Computed values

Si hopping along O-Ge(for Si⁴⁺)-O at a Si(110)/SiO2 interface, model D (around 28: Si-O-Si 158° and 135°) at +4.5% strain
functional: PET-MAD (a learned potential)
formation energy E_f relative to the atom in bulk crystalline Si: 2.18 eV
reaction energy ΔE for the diffusion step: -0.788 eV

Sb for Si in plane 1 (site 5, with 4 Ti and 2 Si as neighbours) at a contact of amorphous Ti0.50(Si,Ge)0.50 on Si0.5Ge0.5, wide sample 4
functional: HSE06 + SOC (our DFT code)
E_seg (bulk → site): -0.724 eV
change in electron barrier height (ΔΦB,n): -0.0145 eV

Σ3(111) Mo GB with S inserted in cavity 1
functional: LDA (SIESTA, on a learned potential's structure, single-ζ)
specific resistance: 1.017 fΩ m²

Si migration along SiH2–Si⁴⁺–NH (SiH2 and NH each substituting for O) at the Si(001)/SiO2 interface (model A, around site 19, Si–O–Si angles 144° and 155°)
functional: r2SCAN (CP2K, on a learned potential's structure, mesh: 2)
formation energy E_f relative to the atom in bulk crystalline Si: 3.76 eV
reaction energy ΔE for the diffusion step: -0.535 eV

C hopping along Si⁰-Ge(for Si³⁺)-CH2(for O) at a Si(110)/SiO2 interface, model G (entry 7: Si-Si 2.42 Å, Si-O-Si 128°) at +4.0% strain
functional: PET-MAD (a learned potential)
formation energy E_f relative to the atom in bulk crystalline Si: 2.10 eV
reaction energy ΔE for the diffusion step: -2.33 eV

Se for Ge in the film (site 5, with 2 Ti, 2 Ge and 2 Si as neighbours) at a contact of amorphous Ti0.50(Si,Ge)0.50 on Si0.5Ge0.5, wide sample 9
functional: PET-MAD (a learned potential, unrelaxed)
E_seg (bulk → site): -1.66 eV

(10-13) GB in ruthenium missing its loosely packed atom
functional: LDA (CP2K, on a learned potential's structure)
specific resistance: 0.6771 fΩ m²

Ga_Si in the film at the a-Ti0.50Si0.50/Si interface (sample 6, site 2, neighbors: 6 Ti, 3 Si)
functional: PET-MAD (a learned potential, unrelaxed)
E_seg (bulk → site): 0.207 eV

atomic oxygen on a +4% strained Ir(111) surface
functional: r2SCAN (our DFT code, free layers: 2, layers: 4)
O adsorption energy at 1/4 ML coverage: -2.32 eV
work function change at 1/4 ML: -0.06 eV
perpendicular O vibrational frequency at 1/4 ML: 422 cm⁻¹

roughened Si(001)–SiO2 interface with B migrating via Si³⁺–O–Si⁴⁺ (crossing no. 1, θ(Si–O–Si) = 115°, ε = +0.4%)
functional: PET-MAD (a learned potential)
reaction energy ΔE for the diffusion step: -0.491 eV
migration barrier height ΔEm: 0.774 eV

W Σ3(112) GB with interstitial N (site 1) and substitutional Cl (large-volume site) in a 2× supercell
functional: PET-MAD (a learned potential)
average segregation energy per defect: -1.77 eV
excess volume Vex: 1.01 Å

Σ3(111) GB in Ir with Cl segregated to the large-volume substitutional site in a 2-fold supercell
functional: PET-MAD (a learned potential)
average segregation energy per defect: -1.69 eV
interfacial energy of the grain boundary: -2.02 J/m^2
excess volume Vex: 1.43 Å